Calculations on Sc at the Σ3 (110) twist grain boundary in bcc Mo (one solute atom per 0.84 nm²) with RPBE (remark: the same calculation in r2SCAN missed its lab check) yield a segregation energy from a substitutional site in bulk Mo (negative if bound) (most stable site) of 0.12 eV.